- tetragonal KNaO₅SmTa in No. 129: r2SCAN B0 86 GPa
- rhombohedral MnSiTe₃ in No. 148: r2SCAN+rVV10 elastic modulus c11 82.8 GPa, elastic modulus c12 27.0 GPa, elastic modulus c13 16.1 GPa, elastic modulus c33 27.8 GPa, elastic modulus c44 6.5 GPa, elastic modulus c14 0.7 GPa